Relaxed structures from a DFT study of a free-standing 1.59 nm diameter [0001] nanowire of WC (P-6m2); 54 atoms per repeat

They can include metastable forms, forms that only their symmetry keeps from distorting, and reference structures, such as a clean host or a free molecule. Many lattices were held, and may come from another functional.

A wire (27 C and 27 W atoms), relaxed in PBEsol:
54
Lattice="2.8405 0 0 0 25.7 0 0 -12.85 22.2569" pbc="T F F"
W 0 6.425 4.479
W 0 3.535 4.557
W 0 9.315 4.557
C 1.42 2.323 5.35
C 1.42 5.024 5.272
C 1.42 7.826 5.272
C 1.42 10.527 5.35
W 0 2.066 6.956
W 0 4.993 6.951
W 0 7.857 6.951
W 0 10.784 6.956
C 1.42 3.54 7.788
C 1.42 6.425 7.802
C 1.42 9.31 7.788
C 1.42 0.816 7.89
C 1.42 12.034 7.89
W 0 0.632 9.44
W 0 12.218 9.44
W 0 3.529 9.456
W 0 6.425 9.462
W 0 9.321 9.456
C 1.42 2.09 10.301
C 1.42 4.978 10.293
C 1.42 7.872 10.293
C 1.42 10.76 10.301
C 1.42 -0.631 10.465
C 1.42 13.481 10.465
W 0 -0.711 11.912
W 0 13.561 11.912
W 0 2.091 11.977
W 0 4.982 11.962
W 0 7.868 11.962
W 0 10.759 11.977
C 1.42 0.653 12.844
C 1.42 3.544 12.792
C 1.42 6.425 12.8
C 1.42 9.306 12.792
C 1.42 12.197 12.844
W 0 0.666 14.453
W 0 3.523 14.458
W 0 6.425 14.472
W 0 9.327 14.458
W 0 12.184 14.453
C 1.42 2.053 15.27
C 1.42 4.974 15.297
C 1.42 7.876 15.297
C 1.42 10.796 15.27
W 0 2.179 16.917
W 0 10.671 16.917
W 0 4.991 16.99
W 0 7.859 16.99
C 1.42 3.472 17.57
C 1.42 6.425 17.606
C 1.42 9.378 17.57

A wire (27 C and 27 W atoms, net moment 0.5 μB), relaxed in r2SCAN:
54
Lattice="2.8405 0 0 0 25.7 0 0 -12.85 22.2569" pbc="T F F"
W 0 3.494 4.525
W 0 6.424 4.469
W 0 9.353 4.523
C 1.42 5.004 5.226
C 1.42 7.846 5.223
C 1.42 2.277 5.314
C 1.42 10.572 5.313
W 0 2.031 6.934
W 0 4.981 6.923
W 0 7.87 6.923
W 0 10.813 6.933
C 1.42 3.52 7.768
C 1.42 6.426 7.777
C 1.42 9.33 7.767
C 1.42 0.773 7.863
C 1.42 12.074 7.867
W 0 0.598 9.421
W 0 3.511 9.446
W 0 6.426 9.45
W 0 9.339 9.446
W 0 12.252 9.426
C 1.42 2.062 10.293
C 1.42 4.97 10.288
C 1.42 7.882 10.288
C 1.42 10.788 10.294
C 1.42 -0.685 10.439
C 1.42 13.535 10.444
W 0 -0.76 11.887
W 0 13.61 11.896
W 0 2.06 11.98
W 0 4.971 11.968
W 0 7.879 11.967
W 0 10.79 11.98
C 1.42 0.598 12.848
C 1.42 3.523 12.804
C 1.42 6.425 12.809
C 1.42 9.328 12.804
C 1.42 12.251 12.851
W 0 0.661 14.456
W 0 3.505 14.482
W 0 6.425 14.493
W 0 9.345 14.482
W 0 12.192 14.459
C 1.42 2.022 15.315
C 1.42 4.967 15.324
C 1.42 7.883 15.325
C 1.42 10.826 15.31
W 0 2.175 16.972
W 0 4.99 17.028
W 0 7.86 17.03
W 0 10.679 16.968
C 1.42 3.467 17.631
C 1.42 9.386 17.628
C 1.42 6.426 17.656
